First-principles data

Calculations on the Ta-W-Nb-Ru compound TaWNbRu (space group #216) with PET-OMAD-S (machine-learned potential) yield a shear modulus (Hill average) of 100.1 GPa, a Young's modulus (Hill average) of 264.0 GPa, an elastic constant C11 of 382.3 GPa, an elastic constant C12 of 171.5 GPa, an elastic constant C44 of 96.77 GPa and a Poisson's ratio (Hill average) of 0.318.

With MACE-MPA-0 (machine-learned potential), we obtain for the lanthanum lead oxide La6Pb3O2 (space group #139) a shear modulus (Hill average) of 21.02 GPa, a Young's modulus (Hill average) of 55.07 GPa, an elastic constant C11 of 71.19 GPa, an elastic constant C12 of 43.27 GPa, an elastic constant C13 of 29.50 GPa and an elastic constant C33 of 87.42 GPa.

With PBEsol, we obtain for Mg8SnGe3 (space group Pm-3m) a shear modulus (Hill average) of 38.10 GPa, a Young's modulus (Hill average) of 91.37 GPa, a highest zone-centre vibration of the computed cell of 326.6 cm⁻¹, an energy of mixing from Mg2Ge and Mg2Sn in the Fm-3m structure of 11.87 meV/atom, a Poisson's ratio (Hill average) of 0.199 and a longitudinal speed of sound in a polycrystal of 5.563 km/s.

Calculations on the lanthanum zinc silicide LaZnSi (space group #47) with PET-MAD-S 1.6 (machine-learned potential) yield a shear modulus (Hill average) of 35.72 GPa, a Young's modulus (Hill average) of 90.31 GPa, a Poisson's ratio (Hill average) of 0.264, a longitudinal speed of sound in a polycrystal of 4.413 km/s, a transverse speed of sound in a polycrystal of 2.499 km/s and an elastic Debye temperature of 293.1 K.

Calculations on Sr2AuO2Br (space group R-3m) with BLYP yield a shear modulus (Hill average) of 16.86 GPa, a Young's modulus (Hill average) of 44.73 GPa, an elastic constant C11 of 72.08 GPa, an elastic constant C12 of 34.86 GPa and an elastic constant C13 of 24.75 GPa.

With SevenNet-l3i5 (machine-learned potential), we obtain for the magnesium lithium tin telluride MgLi2SnTe4 (space group #82) a shear modulus (Hill average) of 9.36 GPa, a Young's modulus (Hill average) of 25.06 GPa, an elastic constant C11 of 32.53 GPa, an elastic constant C12 of 20.66 GPa, an elastic constant C13 of 22.89 GPa and an elastic constant C33 of 36.89 GPa.

With PET-OMat-S+D3(BJ) (machine-learned potential), we obtain for the rubidium mercury indium bromide RbHgInBr6 (space group #149) a shear modulus (Hill average) of 3.50 GPa, a Young's modulus (Hill average) of 9.69 GPa, an elastic constant C11 of 29.93 GPa, an elastic constant C12 of 18.62 GPa, an elastic constant C13 of 10.96 GPa and an elastic constant C33 of 10.78 GPa.

Calculations on rock-salt ScAs with PET-OMAD-S (machine-learned potential) yield a shear modulus (Hill average) of 50.32 GPa, a Young's modulus (Hill average) of 127.1 GPa, an elastic constant C11 of 204.4 GPa, an elastic constant C12 of 32.04 GPa, an elastic constant C44 of 34.55 GPa and a highest zone-centre vibration of the computed cell of 242.7 cm⁻¹.

Calculations on the V-Al compound V2Al3 (space group #12) with SevenNet-l3i5 (machine-learned potential) (remark: doubtful: it relaxed to a cell whose proportions differ from the given one's by over 8%) yield a shear modulus (Hill average) of 46.05 GPa, a Young's modulus (Hill average) of 122.8 GPa, a Poisson's ratio (Hill average) of 0.333, a longitudinal speed of sound in a polycrystal of 6.584 km/s, a transverse speed of sound in a polycrystal of 3.292 km/s and an elastic Debye temperature of 453.1 K.

With PET-MAD-S 1.6 (machine-learned potential), we obtain for Ba2SrIn2AsP3 (space group Cm) a shear modulus (Hill average) of 23.60 GPa, a Young's modulus (Hill average) of 59.60 GPa, a highest zone-centre vibration of the computed cell of 301.9 cm⁻¹, an energy of mixing from Ba2SrIn2As4 and Ba2SrIn2P4 in the C2/m structure of 4.849 meV/atom, a Poisson's ratio (Hill average) of 0.263 and a longitudinal speed of sound in a polycrystal of 3.878 km/s.

With PBEsol, we obtain for the francium sodium indium fluoride Fr2NaInF6 (space group #225) a shear modulus (Hill average) of 18.48 GPa, a Young's modulus (Hill average) of 47.60 GPa, an elastic constant C11 of 56.91 GPa, an elastic constant C12 of 27.62 GPa and an elastic constant C44 of 21.59 GPa.

Calculations on Zn4Se3Te (space group Cm) with MACE-MPA-0 (machine-learned potential) yield a shear modulus (Hill average) of 22.57 GPa, a Young's modulus (Hill average) of 59.13 GPa, a Poisson's ratio (Hill average) of 0.310, a longitudinal speed of sound in a polycrystal of 3.989 km/s, a transverse speed of sound in a polycrystal of 2.093 km/s and an elastic Debye temperature of 237.6 K.

Calculations on PbCaSSe (space group #160) with PET-OMAD-S (machine-learned potential) yield a shear modulus (Hill average) of 27.86 GPa, a Young's modulus (Hill average) of 70.73 GPa, an elastic constant C11 of 82.43 GPa, an elastic constant C12 of 26.02 GPa, an elastic constant C13 of 40.84 GPa and an elastic constant C33 of 81.35 GPa.

Calculations on the Sc-Rh-Zn compound Sc3RhZn2 (space group #123) with PET-OMat-S (machine-learned potential) yield a shear modulus (Hill average) of 40.50 GPa, a Young's modulus (Hill average) of 105.4 GPa, an elastic constant C11 of 125.7 GPa, an elastic constant C12 of 72.76 GPa, an elastic constant C13 of 71.84 GPa and an elastic constant C33 of 112.8 GPa.

With PET-OMAD-S (machine-learned potential), we obtain for the Cd-Pt-Zn compound Cd3Pt4Zn (space group #139) a shear modulus (Hill average) of 52.52 GPa, a Young's modulus (Hill average) of 142.4 GPa, an elastic constant C11 of 214.2 GPa, an elastic constant C12 of 130.4 GPa, an elastic constant C13 of 145.3 GPa and an elastic constant C33 of 213.5 GPa.

With PET-OMAD-S+D3(BJ) (machine-learned potential), we obtain for K2NaSbS2Se2 (space group Fmm2) a shear modulus (Hill average) of 12.26 GPa, a Young's modulus (Hill average) of 31.41 GPa, a highest zone-centre vibration of the computed cell of 352.6 cm⁻¹, a Poisson's ratio (Hill average) of 0.281, a longitudinal speed of sound in a polycrystal of 3.325 km/s and a transverse speed of sound in a polycrystal of 1.835 km/s.

Calculations on ZnGePSb (space group #9) with CAM-B3LYP yield a shear modulus (Hill average) of 47.20 GPa, a Young's modulus (Hill average) of 115.0 GPa, a highest zone-centre vibration of the computed cell of 378.0 cm⁻¹, a Poisson's ratio (Hill average) of 0.218, a longitudinal speed of sound in a polycrystal of 5.106 km/s and a transverse speed of sound in a polycrystal of 3.065 km/s.

With PBEsol, we obtain for Ba2InAlO5 (space group Imma) a shear modulus (Hill average) of 57.00 GPa, a Young's modulus (Hill average) of 146.1 GPa, a highest zone-centre vibration of the computed cell of 806.9 cm⁻¹, a Poisson's ratio (Hill average) of 0.282, a longitudinal speed of sound in a polycrystal of 5.559 km/s and a transverse speed of sound in a polycrystal of 3.065 km/s.

With AM05, we obtain for RbCs2As (space group Fm-3m) a shear modulus (Hill average) of 3.35 GPa, a Young's modulus (Hill average) of 9.08 GPa, an elastic constant C11 of 10.99 GPa, an elastic constant C12 of 10.26 GPa and an elastic constant C44 of 9.46 GPa.

With PET-MAD-S 1.6 (machine-learned potential), we obtain for Zr2PdAs3 (space group P-4m2) a shear modulus (Hill average) of 33.99 GPa, a Young's modulus (Hill average) of 92.61 GPa, an elastic constant C11 of 169.8 GPa, an elastic constant C12 of 101.7 GPa, an elastic constant C13 of 76.84 GPa and an elastic constant C33 of 162.7 GPa.

Calculations on the cobalt tantalum silicide Co2TaSi3 (space group #115) with PET-OMat-S (machine-learned potential) yield a shear modulus (Hill average) of 49.24 GPa, a Young's modulus (Hill average) of 135.3 GPa, an elastic constant C11 of 278.0 GPa, an elastic constant C12 of 120.2 GPa, an elastic constant C13 of 134.5 GPa and an elastic constant C33 of 273.9 GPa.

Calculations on the Ru-Ir-Ni compound Ru3IrNi2 (space group #156) with HSE06 yield a shear modulus (Hill average) of 140.9 GPa, a Young's modulus (Hill average) of 365.9 GPa, an elastic constant C11 of 539.2 GPa, an elastic constant C12 of 202.3 GPa, an elastic constant C13 of 179.2 GPa and an elastic constant C33 of 522.4 GPa.

Calculations on zircon-type VScO4 (space group #141) with r2SCAN yield a shear modulus (Hill average) of 51.98 GPa, a Young's modulus (Hill average) of 141.1 GPa, an energy relative to the I41/a structure of -21.35 meV/atom, a Poisson's ratio (Hill average) of 0.357 and a longitudinal speed of sound in a polycrystal of 7.895 km/s.

With PET-OMat-S (machine-learned potential), we obtain for the Cu-Al compound CuAl5 (space group #10) a shear modulus (Hill average) of 28.96 GPa, a Young's modulus (Hill average) of 78.17 GPa, a Poisson's ratio (Hill average) of 0.350, a longitudinal speed of sound in a polycrystal of 5.932 km/s, a transverse speed of sound in a polycrystal of 2.852 km/s and an elastic Debye temperature of 383.5 K.